PET-OMAD-S (machine-learned potential) run on Nb2WCN2 [P3m1, No. 156], (11-20)-oriented surface, film thickness 4.4 Å finished: surface energy = 3.1 J/m²